Simulation summary

According to r²SCAN, Ti2SnC MAX phase [P63/mmc] has a 300 K resistivity of 8-nm-wide square nanowires calculated with the r²SCAN functional of 20.7 μΩ cm.